Calculated properties

- KCdAlP$_{2}$(11$\bar{2}$) surface (space group #10): DFT-r2SCAN surface energy 0.49 J/m²
- Zr$_{3}$SiO$_{8}$(001) surface (space group #121): DFT-r2SCAN surface energy 1.39 J/m²
- α-PbO2-type stannic oxide(021) surface: DFT-r2SCAN surface energy 1.55 J/m²
- Sm5Ag2Sb (space group I4/mcm), (211) surface: r²SCAN+rVV10 surface energy 1.19 J/m²
- Rh$_{2}$SnAs(10$\bar{2}$) surface (space group #4): r²SCAN+rVV10 surface energy 0.97 J/m²
- Ta8Nb8InSe6S (space group P4mm), (001) surface: r²SCAN+rVV10 surface energy 0.39 J/m²
- Li3IrPd4Cd4In4 (space group P4/mmm), (201) surface: r²SCAN+rVV10 surface energy 1.21 J/m²
- Ba3PbSe4 (space group Pm-3m), (110) surface: r²SCAN+rVV10 surface energy 0.54 J/m²
- Ca$_{4}$AuSb$_{2}$(112) surface (space group #122): DFT-r2SCAN surface energy 0.64 J/m²
- Bi$_{16}$O$_{7}$SF$_{32}$(11$\bar{1}$) surface (space group #1): r²SCAN+rVV10 surface energy 0.47 J/m²
- Re$_{5}$PtB(023) surface (space group #63): DFT-r2SCAN surface energy 3.10 J/m²
- LaSmGaAlO$_{6}$(010) surface (space group #7): DFT-r2SCAN surface energy 1.45 J/m²